Calculated properties

Mg5Sn2Si2 (magnesium tin silicide) [Cmce, orthorhombic] | r2SCAN | theoretical band gap: 0.0 eV
ScNiB4 [I4/mmm] | r2SCAN | theoretical band gap: 0.0 eV
Ni3Pt2 [Pm] | r2SCAN | theoretical band gap: 0.0 eV
C28H28CuN2O8 [P-1, triclinic] | HSE06 | theoretical band gap: 2.9 eV
PtIr2Te6 (platinum iridium telluride) [C2/m, monoclinic] | HSE06 | theoretical band gap: 0.0 eV
Ca2Pt3CuAs4 [P-4m2] | r2SCAN | theoretical band gap: 0.0 eV
Li4MgCo3O8 (lithium magnesium cobalt oxide) [C2/m, monoclinic] | r2SCAN+U | theoretical band gap: 1.1 eV
Ba4CoNbO8 (barium cobalt niobium oxide) [Cmmm, orthorhombic] | HSE06 | theoretical band gap: 3.0 eV
Gd3MnGaS7 [P63] | HSE06 | theoretical band gap: 2.8 eV
NdPt2Si2 [P4/nmm] | r2SCAN (remark: 4f levels left out) | theoretical band gap: 0.0 eV
GaZr2(PO4)3 [R-3c, rhombohedral] | HSE06 | theoretical band gap: 5.7 eV
LaRhSe [P3m1] | HSE06 | theoretical band gap: 0.0 eV
CoPd2Sn6 intermetallic [P2_1/c, monoclinic] | r2SCAN | theoretical band gap: 0.0 eV
ScCo3Ga2 intermetallic [P6/mmm, hexagonal] | r2SCAN | theoretical band gap: 0.0 eV
PaMo6S8 (protactinium molybdenum sulfide) [R-3, rhombohedral] | HSE06 | theoretical band gap: 1.4 eV
Mo3Te2S4 [P3m1, trigonal] | HSE06 | theoretical band gap: 0.0 eV
Ag2Sb2S5 [P-1] | r2SCAN | theoretical band gap: 0.7 eV
BaY4Si5O17 [P2_1/m, monoclinic] | HSE06 | theoretical band gap: 6.6 eV
NpOCl4 [I4/m, tetragonal] | HSE06 | theoretical band gap: 2.6 eV
Pb4Gd3BiO14 [R-3m] | HSE06 | theoretical band gap: 2.4 eV
La6N3S4Br [Pnma, orthorhombic] | r2SCAN | theoretical band gap: 1.6 eV
Sc3Zr3MnAs2 [P-62m] | r2SCAN | theoretical band gap: 0.0 eV
alpha-ZnP2O6 | r2SCAN | theoretical band gap: 5.7 eV
Fr2Sn(NH2)6 [P-3, trigonal] | r2SCAN | theoretical band gap: 2.9 eV
C9H11NO3S [P-1, triclinic] | HSE06 | theoretical band gap: 3.2 eV
NiCu2Zn intermetallic [Pmm2, orthorhombic] | r2SCAN | theoretical band gap: 0.0 eV
Ba2SrSnO (barium strontium tin oxide) [Imma, orthorhombic] | HSE06 | theoretical band gap: 0.0 eV
apatite-type Ba10(PO4)6S | HSE06 | theoretical band gap: 4.2 eV
Ba4PdTaO8 (barium palladium tantalum oxide) [Cmmm, orthorhombic] | HSE06 | theoretical band gap: 2.4 eV
BaSrAuI (barium strontium gold iodide) [R3m, rhombohedral] | HSE06 | theoretical band gap: 0.2 eV
Cd3ZnBr8 (cadmium zinc bromide) [R-3m, rhombohedral] | HSE06 | theoretical band gap: 4.1 eV
LaCoH4 (lanthanum cobalt hydride) [Cmcm, orthorhombic] | HSE06 | theoretical band gap: 1.4 eV